Simulation summary

gallium nitride (GaN), hydrogen–arsenic complex (H_i–As_N), q = -1, point group Cs
functional: PBEsol at r2SCAN's lattice
minimum H-Ga bond distance at the defect site: 1.626 Å